| Formula | Space group | Case | Method | Computed smallest direct band-gap energy Eg,dir [eV] |
|---|---|---|---|---|
| KZn4B3O9 | P2/c | with r2SCAN cell and atomic positions | G₀W₀@r²SCAN, plus r²SCAN's shift by spin-orbit coupling | 5.97 |